## amorphous oxide of In and Ga in the atomic ratio 1:5, Ga atom (bonded to 4 O at 1.81 to 1.90 Å) (the higher in coupling of 2 such), defect-free, quenched sample 3
r2SCAN results
remark: such values missed their lab check; a learned potential made the glass; the sign means little, as η is near 1
⁷¹Ga C_Q: -17.1 MHz
EFG asymmetry parameter η: 0.97

## Ga$_2$O$_3$ in the amorphous phase, Ga atom (bonded to 5 O; to 4 O without the defect; 3.78 Å from the defect) at interstitial H (charge -1; as a hydroxyl; nearest metals Ga at 2.5 Å, Ga at 2.5 Å, Ga at 2.8 Å, Ga at 2.9 Å and Ga at 3.1 Å)
LAK on r2SCAN geometries results
remark: such values missed their lab check; a learned potential made the glass; metals trap two of the electrons
⁷¹Ga C_Q: 18.4 MHz